Hf4CN3 [R-3m, #166], pair: C N by a learned potential, in random cells that it relaxed and DFT didn't => ordering energy by a learned potential, in cells that it relaxed and DFT didn't -10 meV per atom
LaNi4Ga [P-6m2, #187], pair: Ga Ni by a learned potential, in random cells that it relaxed and DFT didn't => ordering energy by a learned potential, in cells that it relaxed and DFT didn't 15 meV per atom
Na4AlGe [P4/nmm, #129], pair: Al Ge by a learned potential, in random cells that it relaxed and DFT didn't => ordering energy by a learned potential, in cells that it relaxed and DFT didn't 91 meV per atom
HfCo2Si2 [I4/mmm, #139], pair: Co Si by a learned potential, in random cells that it relaxed and DFT didn't => ordering energy by a learned potential, in cells that it relaxed and DFT didn't 346 meV per atom